We ran HSE06 on the (110) surface of InGeI3 in Cmcm (4.1 Å film) (remark: doubtful: the cell's symmetry or starting geometry may have kept it from a lower structure) and found that its ionization potential is 6.28 eV.
We ran PBEsol on the beta-Sr2GeN2 (110) surface (9.7 Å thick layer) and found that its ionization potential is 2.71 eV.
When a (100) slab of cesium calcium bromide (CsCaBr3) in Cmcm (4.3 Å thick layer) is calculated with r2SCAN, the ionization potential is 7.20 eV.
We ran PBEsol on a (101) slab of actinium oxybromide (AcOBr) in P4/nmm (11.1 Å thick layer) and found that its ionization potential is 4.20 eV.
We ran r2SCAN on a (110) slab of germanium (Ge) in P4_2/mnm (H-passivated thin film, t = 9.2 Å) and found that its ionization potential is 5.35 eV.
We ran GAM on the TlCO2H (001) surface in Pnna (5.8 Å thick layer) and found that its ionization potential is 6.30 eV.
When a freestanding sheet of Sb2Te5 in C2/m (1 monolayer) is calculated with HSE06+D3(BJ), the ionization potential is 5.51 eV.
We ran r²SCAN+D3(BJ) on a freestanding sheet of arsenic trioxide (As2O3) in C2 (1 monolayer) and found that its ionization potential is 6.28 eV.
We ran LDA on a freestanding sheet of germanium diiodide (GeI2) in P-3m1 (4-layer) and found that its ionization potential is 5.71 eV.
We ran r2SCAN on the AgBa2LiP2 (11-20) surface in P-6m2 (6.7 Å thick layer) and found that its ionization potential is 2.82 eV.
We ran vdW-DF-cx on the PdBaO3 (11-20) surface in P6_3mc (8.5 Å thick layer) and found that its ionization potential is 4.59 eV.
When the CuBaSbSe3 (010) surface in P2_1/m (6.2 Å thick layer) is calculated with HISS, the ionization potential is 4.85 eV.
When the (010) surface of ScBi2AlO6 in P21/c (8.4 Å film) is calculated with HSE06, the ionization potential is 6.03 eV.
When the Zn2CdS2Se (11-20) surface in R3m (3.9 Å thick layer) is calculated with PBEsol, the ionization potential is 6.09 eV.
We ran r2SCAN on the MgFr2F4 (100) surface in I4/mmm (4.2 Å thick layer) and found that its ionization potential is 6.47 eV.
We ran PBEsol+D3 on the (001) surface of Ca2LaSbO6 in P21/c (16.5 Å film) (remark: doubtful: the cells may differ in a second way, such as a distortion that only some of them made, so their differences needn't come from the stated change) and found that its ionization potential is 4.14 eV.
We ran HSE06 on the (110) surface of Pb5S3Se2 in I4/mmm (9.0 Å film) and found that its ionization potential is 4.72 eV.
When the Zn4BeSe3Te2 (100) surface in Imm2 (4.0 Å thick layer) is calculated with HSE06, the ionization potential is 5.89 eV.
We ran HSE06 on the LuLiSTe (11-20) surface in P3m1 (8.2 Å thick layer) and found that its ionization potential is 5.81 eV.
When a freestanding sheet of Pt3S2TeSe3 is calculated with AM05 (remark: doubtful), the ionization potential is 5.63 eV.
We ran r²SCAN+D3(BJ) on a freestanding sheet of ZrHfSSe3 in Cm (3-layer) (remark: doubtful) and found that its ionization potential is 6.06 eV.
We ran HSE06 on the OsRuTe4 (110) surface in P2/m (9.6 Å thick layer) and found that its ionization potential is 4.99 eV.
When the CdMg2Te3 (010) surface in Cc (6.8 Å thick layer) is calculated with r²SCAN+D3(BJ)-ATM, the ionization potential is 5.87 eV.
We ran r²SCAN+D3(BJ) on the KFrCl2 (11-20) surface in R-3m (9.3 Å thick layer) and found that its ionization potential is 5.83 eV.
When a freestanding sheet of SnH2F2 in P2_1 (2-layer) is calculated with HSE06+D3(BJ), the ionization potential is 6.53 eV.
When a freestanding sheet of AsP in C2/m (3-layer) is calculated with HSE06+D3(BJ), the ionization potential is 5.18 eV.
When the cotunnite-type manganese(II) fluoride (001) surface (13.7 Å thick layer) is calculated with vdW-DF2 (remark: not the ground state), the ionization potential is 5.96 eV.
When the (010) surface of Ga2BP3 in Cm (5.4 Å film) is calculated with HISS, the ionization potential is 5.92 eV.
When a sheet of BaBi2O4 in C2/m (1 layer) is calculated with HISS+SOC, the ionization potential is 5.96 eV.
When a freestanding sheet of Ga3In3STe5 is calculated with HSE06 (remark: doubtful), the ionization potential is 5.66 eV.
When the (100) surface of KCaAs in P4/nmm (12.7 Å film) is calculated with TASK, the ionization potential is 3.21 eV.
When a neutral vacant Zr site (VZr) (next to 4 S and 2 Se) in a sheet of Zr3S2Se4 (periodic cell with 27 atoms) is calculated with PBEsol (remark: doubtful), the ionization potential is 6.08 eV.